Computed values

cubic Sr2FeTaO6 [Fm-3m, No. 225], neutral interstitial H, 30-atom cell; MS0 (remark: not the ground state); net spin magnetic moment per cell 14 μB; largest local spin magnetic moment μ_spin 4.155 μB
zircon-type LuVO4, Lu-site Na, 1 in 6; r2SCAN (remark: doubtful); net spin magnetic moment per cell 2 μB
orthorhombic BaZrO3 [Imma, No. 74], Zr-site Sc, 1 in 8; r2SCAN (remark: doubtful: the moment doesn't fit the electron count, so bands are partly filled on this k-mesh); net spin magnetic moment per cell 0.748 μB; largest local spin magnetic moment μ_spin 0.073 μB
X1-Lu2SiO5, Si-site Ga, 1 in 4; r2SCAN+rVV10; net spin magnetic moment per cell 1 μB; largest local spin magnetic moment μ_spin 0.498 μB
cubic Fr2NaTlF6 [Fm-3m, No. 225], neutral Fr monovacancy, 40-atom cell; PBEsol; net spin magnetic moment per cell 1 μB
monoclinic V3GaO8 [Cm, No. 8], vanadium-site Ti (site 1 of 3), 16.7% Ti; HSE06; net spin magnetic moment per cell 3 μB; largest local spin magnetic moment μ_spin 1.026 μB
tetragonal SrCaGe [P4/nmm, No. 129], Ca-site Y, 1 in 8; mTASK (remark: doubtful); net spin magnetic moment per cell 1 μB
orthorhombic Sr2SnO4 [Cmce, No. 64], Sn-site Fe, 1 in 4; r2SCAN+rVV10; net spin magnetic moment per cell 4 μB; largest local spin magnetic moment μ_spin 3.309 μB